Computed values

1. tetragonal potassium metaborate (space group I-42d, no. 122): GGA-PBEsol static dielectric constant 10.7